Computed values

We ran rVV10 on NbMoSe<sub>2</sub>Te<sub>2</sub> [P3m1] and found that its lowest zone-centre optic mode frequency (negative when imaginary) is 19.64 cm-1.
We ran HSE06 on stannic selenide (SnSe<sub>2</sub>) [Pa-3] and found that its lowest zone-centre optic mode frequency (negative when imaginary) is -56.38 cm-1.
We ran HISS+SOC on Cu3Au-type Pt<sub>3</sub>Sn (+1% equibiaxial strain in (111)) and found that its lowest zone-centre optic mode frequency (negative when imaginary) is 92.95 cm-1.
We ran PBEsol on Ag5BrI4 [I4/mmm] (on the lattice of Na5BrI4) and found that its lowest zone-centre optic mode frequency (negative when imaginary) is -50.80 cm-1, its mean electronic dielectric constant ε<sub>∞</sub> is 6.592, its long-wavelength index of refraction (isotropic average) is 2.568 and its birefringence (n<sub>e</sub> − n<sub>o</sub>) is -0.100.
When Al<sub>3</sub>NPAs [P3m1] (ε_[1-100] = +1%, uniaxial) is calculated with PBEsol, the lowest zone-centre optic mode frequency (negative when imaginary) is 47.21 cm-1.
When Cs<sub>2</sub>RuClBr<sub>5</sub> [I4mm] is calculated with PBEsol, the lowest zone-centre optic mode frequency (negative when imaginary) is 39.43 cm-1.
We ran PET-MAD-S 1.6 (machine-learned potential) on KRhTe<sub>2</sub> [R-3m] and found that its lowest zone-centre optic mode frequency (negative when imaginary) is 89.69 cm-1.
We ran PBEsol on CaAgZn2Al [Imm2] and found that its lowest zone-centre optic mode frequency (negative when imaginary) is 88.55 cm-1.
We ran r²SCAN+rVV10 on HfZrPtSe<sub>6</sub> [P3m1] and found that its lowest zone-centre optic mode frequency (negative when imaginary) is 19.88 cm-1.
We ran rVV10 on InGaTe<sub>3</sub> [Cmc2<sub>1</sub>] (+4.5% strain along [100], no Poisson relaxation) and found that its lowest zone-centre optic mode frequency (negative when imaginary) is 18.31 cm-1.
We ran SevenNet-l3i5 (machine-learned potential) on Sr<sub>2</sub>CuS<sub>3</sub> [Immm] (at the lattice parameters of Ba<sub>2</sub>CuS<sub>3</sub>) and found that its lowest zone-centre optic mode frequency (negative when imaginary) is 47.90 cm-1.
When ordered Ga<sub>0.75</sub>Al<sub>0.25</sub>P<sub>0.5</sub>Sb<sub>0.5</sub> [R3m] is calculated with SevenNet-0 (machine-learned potential), the lowest zone-centre optic mode frequency (negative when imaginary) is 29.48 cm-1.